Relaxed structures from a DFT study of gaseous Sc(OH)(OEt)2; name: diethoxo(hydroxo)scandium

They can include metastable forms and fragments. An ion may have rearranged or come apart. Learned potentials proposed many of the starting structures.

The neutral form of Sc(OH)(OEt)2 (4 C, 11 H, 3 O and 1 Sc atoms, singlet), relaxed in ωB97X-D3(BJ):
19
pbc="F F F"
Sc -0.087 -0.732 -1.792
O -0.231 -1.356 -3.567
H -0.312 -1.673 -4.464
C -1.814 -0.341 1.731
C -2.255 -1.24 0.583
O -1.405 -1.122 -0.521
H -0.794 -0.602 2.056
H -2.49 -0.442 2.595
H -1.81 0.715 1.416
H -3.289 -0.983 0.281
H -2.278 -2.294 0.919
C 1.926 1.414 0.835
C 2.304 1.138 -0.615
O 1.359 0.327 -1.25
H 2.676 2.058 1.324
H 1.856 0.471 1.402
H 0.948 1.917 0.891
H 2.399 2.093 -1.166
H 3.297 0.65 -0.658

The cation of Sc(OH)(OEt)2 (4 C, 11 H, 3 O and 1 Sc atoms, charge +1, doublet), relaxed in ωB97X-D3(BJ):
19
pbc="F F F"
Sc -0.55 -0.191 -1.931
O -2.05 0.84 -2.104
H -2.669 1.573 -2.156
C -1.442 -0.878 1.327
C -1.358 -2.137 0.495
O -1.004 -1.974 -0.811
H -0.465 -0.369 1.359
H -1.734 -1.119 2.359
H -2.198 -0.19 0.914
H -2.304 -2.743 0.47
H -0.666 -2.922 0.9
C 2.045 1.344 0.669
C 2.12 1.225 -0.842
O 1.034 0.452 -1.346
H 2.89 1.941 1.044
H 2.097 0.351 1.145
H 1.114 1.844 0.979
H 2.085 2.218 -1.318
H 3.055 0.733 -1.155

The anion of Sc(OH)(OEt)2 (4 C, 11 H, 3 O and 1 Sc atoms, charge -1, doublet), relaxed in ωB97X-D3(BJ):
19
pbc="F F F"
Sc 0.125 -1.157 -1.737
O -0.821 -0.742 -3.395
H -0.511 -0.346 -4.211
C -1.941 0 1.633
C -2.101 -1.175 0.665
O -1.045 -1.27 -0.215
H -1.011 -0.108 2.214
H -2.791 0.06 2.337
H -1.881 0.949 1.076
H -3.064 -1.056 0.12
H -2.2 -2.111 1.258
C 1.88 0.984 0.747
C 2.457 0.781 -0.656
O 1.648 -0.006 -1.453
H 2.545 1.609 1.37
H 1.738 0.011 1.245
H 0.892 1.469 0.687
H 2.614 1.779 -1.124
H 3.469 0.328 -0.561

The neutral form of Sc(OH)(OEt) (2 C, 6 H, 2 O and 1 Sc atoms, doublet), relaxed in ωB97X-D3(BJ):
11
pbc="F F F"
Sc -0.653 -1.759 1.508
O 0.277 -3.182 0.74
H 0.832 -3.709 0.173
C 0.395 1.005 -0.928
C -0.497 1.214 0.287
O -0.707 0.016 0.98
H 1.369 0.613 -0.622
H -0.062 0.289 -1.616
H 0.552 1.947 -1.461
H -0.04 1.946 0.965
H -1.466 1.622 -0.026

The cation of Sc(OH)(OEt) (2 C, 6 H, 2 O and 1 Sc atoms, charge +1, singlet), relaxed in ωB97X-D3(BJ):
11
pbc="F F F"
Sc -0.748 -1.74 1.522
O 0.241 -2.98 0.659
H 0.831 -3.433 0.052
C 0.464 0.938 -0.867
C -0.523 1.171 0.257
O -0.767 -0.045 0.979
H 1.424 0.59 -0.479
H 0.079 0.204 -1.579
H 0.635 1.874 -1.404
H -0.148 1.901 0.978
H -1.487 1.519 -0.118

The anion of Sc(OH)(OEt) (2 C, 6 H, 2 O and 1 Sc atoms, charge -1, singlet), relaxed in ωB97X-D3(BJ):
11
pbc="F F F"
Sc -1.119 -1.999 0.897
O 0.234 -3.268 0.499
H 1.065 -3.616 0.194
C 0.662 1.142 -0.562
C -0.69 1.127 0.148
O -1.056 -0.145 0.541
H 1.439 0.752 0.102
H 0.627 0.504 -1.45
H 0.935 2.159 -0.867
H -0.643 1.795 1.023
H -1.454 1.548 -0.527
